At the r²SCAN+rVV10 level, the Rh(111)/AlPO₄(0001) interface shows a shortest nearest-neighbour distance across the interface of 2.08 Å and an interface dipole of -0.534 eV.
At the r2SCAN level, FeB-type zirconium monogermanide shows a compression modulus of 132 GPa.
According to r²SCAN+rVV10 with HSE06 band edges, a film of Ag(110) on orthorhombic SrZrO₃(010), lattice match 4 (remark: this method failed a lab check: a barrier's change between two metals on one substrate) has a Schottky barrier height for electrons of 1.85 eV and a Schottky barrier height for holes of 3.45 eV.
At the r²SCAN+rVV10 with HSE06 band edges level, monolayer MoS₂ stacked on monolayer W₀.₂₅Mo₀.₇₅Se₂ shows a conduction band offset of MoS2 with respect to W0.25Mo0.75Se2 of -0.408 eV.
According to r²SCAN+rVV10 with HSE06 band edges, a film of TiN(100) on AgInTe₂(110), lattice match 3 (remark: this method failed a lab check: a barrier's change between two metals on one substrate) has a Schottky barrier height for electrons of 0.526 eV and a Schottky barrier height for holes of 0.270 eV.
According to r²SCAN+rVV10 with HSE06 band edges, a HgCdTe₂(001) [zincblende (100)]/BaZrO₃(100) junction has a valence band offset of HgCdTe₂ with respect to BaZrO₃ of 1.95 eV and a conduction band offset of HgCdTe₂ with respect to BaZrO₃ of -2.29 eV.
At the r²SCAN+rVV10 level, Cmcm CrB(010) on Pmn21 Te2SO7(010) (remark: this method failed a lab check: work of separation) shows a work of separation of 1.58 J m⁻².
At the r²SCAN+rVV10 level, the Au(110)/hexagonal CdS(101̄0) interface shows a shortest nearest-neighbour distance across the interface of 2.43 Å and an interface dipole of 0.0605 eV.